Simulation summary

According to DFT-r2SCAN, a (110)-oriented surface of Na$_3$CrO$_4$ in Pmn2$_1$ has an ionization potential of 2.4 eV.

According to r2SCAN+rVV10, a (11$\bar{2}$0)-oriented surface of ZnMnTe$_2$ in R3m has an ionization potential of 5.7 eV.

At the r2SCAN+U+rVV10 level, a (001)-oriented surface of Cu$_5$O$_5$N in P$\bar{1}$ shows an ionization potential of 4.9 eV.

At the r2SCAN+rVV10 level, a (101)-oriented surface of Ba$_3$Ge(PF$_6$)$_8$ in C2 shows an ionization potential of 10.2 eV.

According to r2SCAN+rVV10, the (001) surface of AgAu2TaTe4 in P-42m has an ionization potential of 4.1 eV.

At the r2SCAN+U level, a (10$\bar{1}$)-oriented surface of Be$_2$NiMnAl$_2$O$_8$ in P2$_1$/m shows an ionization potential of 5.8 eV.

At the DFT-r2SCAN level, a (0001)-oriented surface of Cu$_2$SiO$_3$ in P$\bar{3}$ shows an ionization potential of 5.5 eV.

At the r2SCAN+rVV10 level, a (0001)-oriented surface of Sb$_2$Te in R$\bar{3}$m shows an ionization potential of 4.5 eV.

According to r2SCAN+rVV10, a (102)-oriented surface of Cu$_2$GaBTe$_4$ in I$\bar{4}$2m has an ionization potential of 4.8 eV.

At the r2SCAN+rVV10 level, the (0001) surface of ZrMo3Te6I2 in P63/mmc shows an ionization potential of 4.6 eV.

According to r2SCAN+U+rVV10, a (10$\bar{1}$)-oriented surface of NaCuO$_2$ in C2/m has an ionization potential of 5.8 eV.

According to DFT-r2SCAN, a (110)-oriented surface of BaMg$_2$Ga$_2$N$_4$ in P4/m has an ionization potential of 2.3 eV.